crystal & system & functional & remark & result \\
\hline
layered hexagonal phase of ZnO with a magnesium cation fraction of 66.7%, constrained to stay flat & epitaxially strained to the (0001) plane of the wurtzite phase at +2% biaxial strain, single Mg$_{32}$Zn$_{16}$O$_{48}$ SQS & r2SCAN & not checked against measurements & cell length a 3.328 Å; c-axis lattice parameter 4.421 Å \\
wurtzite AlN with Zn on 8.33% of the cation sites and Zr on 8.33% of the cation sites & (0001) film at -3% biaxial strain, one quasi-random Al40Zn4Zr4N48 cell & r2SCAN & not checked against measurements & cell length a 3.074 Å; c-axis lattice parameter 5.121 Å \\
vacancy-compensated Sm-doped Pca2₁ Hf$_{0.5}$Zr$_{0.5}$O$_{2}$, Sm on 12.5% of cation sites and vacancies on 3.12% of O sites & stress-free, Hf$_{14}$Zr$_{14}$Sm$_{4}$O$_{62}$ SQS supercell, one configuration & PBEsol & not checked against measurements; the polar phase is strongly distorted & cell length a 5.218 Å; lattice constant b 5.102 Å; c-axis lattice parameter 5.136 Å \\
Mg-Hf co-doped wurtzite GaN with 8.33% Mg and 8.33% Hf on the cation sites & (0001) film, biaxial strain ε = -2%, one quasi-random cation arrangement in a Ga$_{40}$Mg$_{4}$Hf$_{4}$N$_{48}$ cell & LDA & not checked against measurements & cell length a 3.139 Å; c-axis lattice parameter 5.223 Å \\